When rutile-phase TiO2 containing 1 Al in place of Ti and 1 Cl in place of O per 16 formula units (lowest arrangement found, stress-free, space group Cm, the ideal rutile cell's axes a ≤ b) is calculated with r²SCAN+rVV10 (remark: not checked against measurements; the rutile cell can't hold a distortion that may lower it; undoped rutile TiO2 comes out much too soft; includes local shifts around the defects), the mean Ti polar displacement along the a axis is 0.003 Å, the average b-axis polar displacement of titanium atoms is 0.003 Å and the avg. Ti polar shift ∥ c is 0.010 Å. When the point defect N_{i} in ferroelectric orthorhombic ZrO2 is calculated with hybrid DFT (HSE06), the minimum N–O interatomic distance in charge state +3 is 1.40 Å, the minimum N–O interatomic distance in charge state +1 is 1.39 Å, the minimum N–O interatomic distance in charge state 0 is 1.32 Å, the minimum N–O interatomic distance in charge state -1 is 1.44 Å and the minimum N–Zr interatomic distance in charge state -3 is 2.05 Å. When the reaction [C6H5N]H* + MoO2Cl2 → [C6H5N]MoO2Cl* + HCl at a full inhibitor layer of aniline (bound by aniline + OH* → C6H6N* + H2O; 3.4 per nm²) on a-SiO2 with an OH site density of 4.1 sites/nm² (1.45 nm² cell) is calculated with r²SCAN+rVV10 (remark: one patch of a glass that a learned potential made; the slab has a lower form), the interatomic distance between the reacting hydrogen and chlorine atoms at the transition state is 1.44 Å, the interatomic distance between the reacting molybdenum and nitrogen atoms at the transition state is 2.11 Å, the interatomic distance between the reacting nitrogen and hydrogen atoms at the transition state is 1.55 Å and the interatomic distance between the reacting molybdenum and chlorine atoms at the transition state is 2.80 Å. We ran scalar-relativistic CCSD(T) on an isolated pair of neutral Sc and Co atoms (lowest electronic state found, relative to the separate atoms) (remark: not checked against measurements) and found that its interaction potential at an internuclear distance of 0.2 Å is 10571.1 eV, its interaction potential at an internuclear distance of 0.25 Å is 6491.1 eV, its interaction potential at an internuclear distance of 0.3 Å is 4155.6 eV, its interaction potential at an internuclear distance of 0.35 Å is 2788.8 eV, its interaction potential at an internuclear distance of 0.4 Å is 1960.5 eV and its interaction potential at an internuclear distance of 0.45 Å is 1431.0 eV.